Simulation summary

MACE-MPA-0 (machine-learned potential) gives orthorhombic tridymite (silica) [#20] (uniaxial [010] strain of +4.5%, laterally clamped) an E_strained − E_unstrained of 7.422 meV per atom and a stress along the uniaxial loading direction (positive for tension) of 3.363 GPa.